Computed values

Sr2Cu (C2/m) | r2SCAN+rVV10 | second-order elastic constant C11: 33.8 GPa | second-order elastic constant C12: 9.9 GPa | second-order elastic constant C13: 10.6 GPa | second-order elastic constant C22: 43.6 GPa | second-order elastic constant C23: 11.6 GPa | second-order elastic constant C33: 18.8 GPa